{"compound": "CNH2 adsorbed on Mo(111)", "method": "rev-vdW-DF2", "nearest-neighbour C_ads–Mo_surf distance [angstrom]": 2.10, "nearest-neighbour N_ads–Mo_surf distance [angstrom]": 2.27, "r(C–N) within the adsorbate [angstrom]": 1.44, "longest intra-adsorbate N-H bond length [angstrom]": 1.03}